DFT results

We ran BEEF-vdW on HfZrGa (space group P63/mmc) (remark: without LO-TO splitting) and found that its highest-frequency Γ mode without LO–TO splitting is 189 cm⁻¹.
When Ag2HgSiS3Se (space group Cm) is calculated with SOGGA (remark: without LO-TO splitting), the highest-frequency Γ mode without LO–TO splitting is 504 cm⁻¹.
When rhombohedral Al3InNSb3 (space group No. 160) is calculated with PET-OMat-S (machine-learned potential) (remark: without LO-TO splitting), the highest-frequency Γ mode without LO–TO splitting is 536 cm⁻¹.
When monoclinic CdSrH2O2F2 (space group No. 6) is calculated with DFT-r2SCAN (remark: without LO-TO splitting), the highest-frequency Γ mode without LO–TO splitting is 3598 cm⁻¹.